First-principles data

| compound | space group | system | theory | remark | result |
|---|---|---|---|---|---|
| BaSnS2 | P21/m | - | DFT-r2SCAN | - | electron effective mass 0.65 m_0 |
| SnGeSeTe | P4mm | at 1.5 GPa | HSE12s | doubtful: the cell's symmetry or starting geometry may have kept it from a lower structure | volume 27.1 Å^3/atom |